{"formula": "UPd4Sn", "sg": "F-43m", "xc": "PBEsol", "volume [A^3/atom]": 17.5}